Simulation summary

Sc2InGaAl2N6 [Amm2] / GGA-PBEsol (remark: doubtful: it includes the strain energy of another functional's geometry) / alloy formation enthalpy from the I4mm parent compounds ScInAlN<sub>3</sub> and ScGaAlN<sub>3</sub>: 13.57 meV per atom